Computed values

| crystal | space group | case | functional | remark | dE_f/dε_∥ ((001) biaxial strain, tension positive, charge state -2, E$_F$ = E$_{VBM}$) [meV/%] | strain coefficient of the formation energy for uniaxial stress along [100], tension positive, charge state q = -2, E$_F$ = VBM [meV/%] |
|---|---|---|---|---|---|---|
| monoclinic HfO$_2$ | P2$_1$/c | tantalum on the hafnium site complexed with magnesium on the hafnium site, ground-state configuration in each charge state | DD-r2SCAN | the supercell may bias an open shell's anisotropy; not checked against measurements | -4 | -92 |